Simulation summary

Calculations on Ga$_{4}$N$_{3}$As (space group Pm, No. 6) with DFT-PBEsol yield an electronic DOS in a window of about ±0.4 eV centered on the Fermi energy of 0.060 states/eV per atom.
Calculations on a $\mathrm{V_{Y}}^{0}$ center (8-fold site) in Y$_{5}$Si$_{3}$ (space group I4/mcm, No. 140) (32-atom cell) with r2SCAN+D3(BJ) yield an electronic DOS in a window of about ±0.4 eV centered on the Fermi energy of 0.835 states/eV per atom.
Calculations on Ga substituting for Co in CoNiB (space group Fdd2) (1 in 8) with DFT-PBEsol yield an electronic DOS in a window of about ±0.4 eV centered on the Fermi energy of 0.707 states/eV per atom.
Calculations on BaGa2Ge2 (space group Cmcm) with HSE12s yield an electronic DOS in a window of about ±0.4 eV centered on the Fermi energy of 0.127 states/eV per atom.
Calculations on a $\mathrm{Al_{Ga}}$ center (site 4 of 4) in Sc$_{2}$TiGa$_{9}$ (space group P4/mmm, No. 123) (1 in 18) with DFT-PBEsol yield an electronic DOS in a window of about ±0.4 eV centered on the Fermi energy of 0.397 states/eV per atom.
Calculations on Ni substituting for Ag in α′-Ag3In (space group Pm-3m) (1 in 24) with DFT (r2SCAN) (remark: doubtful) yield an electronic DOS in a window of about ±0.4 eV centered on the Fermi energy of 0.331 states/eV per atom.
Calculations on Ge$_{2}$Si$_{3}$C$_{5}$ (space group Imm2, No. 44) with r2SCAN+SOC yield an electronic DOS in a window of about ±0.4 eV centered on the Fermi energy of 0.116 states/eV per atom.
Calculations on a $\mathrm{Cu_{Ir}}$ center in ZrIrRhIn (space group I$\bar{4}$m2, No. 119) (1 in 8) with optB88-vdW yield an electronic DOS in a window of about ±0.4 eV centered on the Fermi energy of 0.410 states/eV per atom.
Calculations on a neutral Ag-on-Cu antisite (site 1 of 2) in AgCu4F8 (space group C2/m) (26-atom cell) with hybrid DFT (HSE06) (remark: doubtful: the average over energy may be far from the value at the Fermi level itself, and can even change the other way) yield an electronic DOS in a window of about ±0.4 eV centered on the Fermi energy of 0.200 states/eV per atom and a spin polarisation near the Fermi level of -100 %.
Calculations on a neutral Sr interstitial in SrAg3Se3 (space group R-3) (28-atom cell) with DFT-PBEsol yield an electronic DOS in a window of about ±0.4 eV centered on the Fermi energy of 0.432 states/eV per atom.
Calculations on a $\mathrm{I_{S}}$ center (site 1 of 2) in Pt$_{2}$SSe$_{2}$Te (space group Cm, No. 8) (1 in 6) with optB88-vdW yield an electronic DOS in a window of about ±0.4 eV centered on the Fermi energy of 0.284 states/eV per atom.
Calculations on a $\mathrm{P_{C}}$ center in HfNb$_{2}$CN$_{2}$ (space group I4mm, No. 107) (1 in 5) with r2SCAN+SOC yield an electronic DOS in a window of about ±0.4 eV centered on the Fermi energy of 0.270 states/eV per atom.
Calculations on a $\mathrm{Li_{Mg}}$ center (12-fold site) in Mg$_{2}$Rh (space group P$\bar{6}$2m, No. 189) (1 in 18) with hybrid DFT (HSE06) yield an electronic DOS in a window of about ±0.4 eV centered on the Fermi energy of 0.260 states/eV per atom.
Calculations on Ni$_{3}$AgCu$_{2}$Sn$_{2}$ (space group P$\bar{4}$m2, No. 115) with v2-sregTM yield an electronic DOS in a window of about ±0.4 eV centered on the Fermi energy of 0.513 states/eV per atom.
With hybrid DFT (HSE06), we obtain for La substituting for Y (14-fold site) in Y4RuPt3 (space group P4/mmm) (1 in 16) an electronic DOS in a window of about ±0.4 eV centered on the Fermi energy of 0.361 states/eV per atom.
Calculations on Ti$_{2}$Pd$_{3}$Te$_{8}$Se$_{2}$ (space group P3m1, No. 156) with HSE06+D3(BJ) yield an electronic DOS in a window of about ±0.4 eV centered on the Fermi energy of 0.452 states/eV per atom.
With r2SCAN+SOC, we obtain for a $\mathrm{V_{N}}^{0}$ center in HfZrCN (space group I$\bar{4}$m2, No. 119) (32-atom cell) an electronic DOS in a window of about ±0.4 eV centered on the Fermi energy of 0.243 states/eV per atom.
With HISS, we obtain for VPt$_{8}$ (space group I4/mmm, No. 139) an electronic DOS in a window of about ±0.4 eV centered on the Fermi energy of 0.727 states/eV per atom.
Calculations on a $\mathrm{O_{i}}^{0}$ center in Pd$_{5}$Cu$_{4}$ (space group I4/mmm, No. 139) (27-atom cell) with BEEF-vdW yield an electronic DOS in a window of about ±0.4 eV centered on the Fermi energy of 0.915 states/eV per atom.
With DFT (r2SCAN), we obtain for a $\mathrm{K_{Sr}}$ center in Sr$_{2}$CaPt$_{7}$Si$_{2}$ (space group C2/m, No. 12) (1 in 6) an electronic DOS in a window of about ±0.4 eV centered on the Fermi energy of 0.320 states/eV per atom.
With HISS, we obtain for AgCu$_{3}$Au$_{4}$Sn$_{4}$ (space group C2/m, No. 12) an electronic DOS in a window of about ±0.4 eV centered on the Fermi energy of 0.245 states/eV per atom.
Calculations on La$_{4}$YCu$_{5}$ (space group P4/mmm, No. 123) with DFT (LDA) yield an electronic DOS in a window of about ±0.4 eV centered on the Fermi energy of 0.985 states/eV per atom.
With DFT (LDA), we obtain for tungsten digermanide (space group I4/mmm, No. 139) an electronic DOS in a window of about ±0.4 eV centered on the Fermi energy of 0.280 states/eV per atom.
With BEEF-vdW, we obtain for a $\mathrm{Ru_{Cr}}$ center in CrIr$_{3}$ (space group Pm$\bar{3}$m, No. 221) (1 in 8) an electronic DOS in a window of about ±0.4 eV centered on the Fermi energy of 0.824 states/eV per atom, a spin polarisation near the Fermi level of 27.91 % and a largest atomic spin magnetic moment of 1.944 μ_B.
Calculations on a $\mathrm{Al_{Mg}}$ center in MgWRh$_{6}$ (space group P4/mmm, No. 123) (1 in 4) with DFT-PBEsol yield an electronic DOS in a window of about ±0.4 eV centered on the Fermi energy of 0.817 states/eV per atom.
With rev-vdW-DF2, we obtain for W substituting for Mo in TiMoS2Te2 (space group P-6m2) (1 in 4) an electronic DOS in a window of about ±0.4 eV centered on the Fermi energy of 0.633 states/eV per atom, a spin polarisation near the Fermi level of 8.63 %, a total magnetization of the cell of 0.839 μ_B and a largest atomic spin magnetic moment of 0.175 μ_B.
Calculations on a $\mathrm{V_{Hf}}^{0}$ center (site 4 of 4) in Hf$_{4}$Ti$_{2}$CN$_{5}$ (space group P3m1, No. 156) (48-atom cell) with SOGGA yield an electronic DOS in a window of about ±0.4 eV centered on the Fermi energy of 0.287 states/eV per atom.
Calculations on a $\mathrm{O_{C}}$ center (next to 1 Hf and 5 Ti) in Hf$_{2}$Ti$_{3}$C$_{4}$ (space group C2/m, No. 12) (1 in 12) with DFT (r2SCAN) yield an electronic DOS in a window of about ±0.4 eV centered on the Fermi energy of 0.301 states/eV per atom.
Calculations on a $\mathrm{Ni_{Fe}}$ center in LaFeSn$_{3}$ (space group I4mm, No. 107) (1 in 5) with OFR2 yield an electronic DOS in a window of about ±0.4 eV centered on the Fermi energy of 0.559 states/eV per atom.
With r2SCAN+D3(BJ), we obtain for Hf$_{4}$TaSSe$_{9}$ (space group P1, No. 1) an electronic DOS in a window of about ±0.4 eV centered on the Fermi energy of 0.251 states/eV per atom.
Calculations on a neutral Ti-on-Al antisite (site 1 of 2) in Ti2TaRu6Al3 (space group P-3m1) (36-atom cell) with DFT (r2SCAN) yield an electronic DOS in a window of about ±0.4 eV centered on the Fermi energy of 0.580 states/eV per atom.
With DFT (r2SCAN), we obtain for Ta5Te4 (space group I4/m) (remark: doubtful: it relaxed to a cell whose proportions differ from the given one's by over 8%) an electronic DOS in a window of about ±0.4 eV centered on the Fermi energy of 0.442 states/eV per atom, a polycrystalline shear modulus in the Voigt-Reuss-Hill approximation of 28.49 GPa, an E$_{Hill}$ of 73.71 GPa, a second-order elastic constant C$_{11}$ of 84.15 GPa, a second-order elastic constant C$_{12}$ of 54.74 GPa and a second-order elastic constant C$_{13}$ of 36.08 GPa.